First-principles data

Crystal	Case	Functional	Maximum first-shell bond length around barium [Å]	(001) out-of-plane strain [%]
orthorhombic BaSiO₃	(001)-plane biaxial strain: +1.2%	DFT (r2SCAN)	3.062	-1.031